Computed values

## CrVSe₂Cl₂ (Pmm2)
hybrid DFT (HSE06) results
computed E_gap: 0.59 eV

## Ru₂BeGe (P4/mmm)
r2SCAN+rVV10 results
formation energy from the elements: -0.20 eV per atom

## ZnGaAsS (Pmn2₁)
r2SCAN+rVV10 results
elastic shear modulus: 41 GPa
Young's modulus E: 104 GPa

## LuPaO₄ (P4/mmm)
DFT (r2SCAN) results
bulk elastic modulus: 218 GPa

## FeSbO₃ (Pnma)
r2SCAN+U results
elastic shear modulus: 73 GPa
Young's modulus E: 190 GPa

## Ca2Cu2Si (C2/c)
DFT (r2SCAN) results
elastic shear modulus: 32 GPa
Young's modulus E: 83 GPa

## K3AuGe4 (Pmmn)
DFT (r2SCAN) results
magnetic moment per atom: 0.00 μB/atom

## perovskite calcium hafnate(100) surface
DFT (r2SCAN) results
E_surf: 1.50 J/m2

## dimorphite (tetraarsenic trisulfide) (Pnma)
r2SCAN+rVV10 results
crystallographic density D_x: 3.55 g cm⁻³
decomposition energy (negative if stable): 16 meV/atom
E_coh per atom: 3.19 eV per atom
lab value: density 3.51 g/cm³ (dimorphite I)

## Y₃Ni₆Ge₂ (Im3̄m)
DFT (r2SCAN) results
volume: 15.5 Å³ per atom

## Mn₂Pt₅Ga (Pbam)
DFT (r2SCAN) results
magnetic moment per atom: 0.00 μB/atom

## tetragonal tungsten bronze Ba₃Nb₅O₁₅(111) surface
DFT (r2SCAN) results
E_surf: 1.06 J/m2

## CoTaTe₂ (P2₁/c)
r2SCAN+rVV10 results
magnetic moment per atom: 0.00 μB/atom

## BaCaGe (Pnma)
DFT (r2SCAN) results
crystallographic density D_x: 4.16 g cm⁻³
decomposition energy (negative if stable): -36 meV/atom
E_coh per atom: 3.39 eV per atom

## Fe₅Al₆ (Immm)
DFT (r2SCAN) results
elastic shear modulus: 79 GPa
Young's modulus E: 198 GPa

## ScWN₃ (R3c)
the RPA on a reaction (on r2SCAN's orbitals, with some energies from r2SCAN) results
remark: with the correction of another form of a product
RPA energy released on O₂ uptake: 8.06 eV per molecule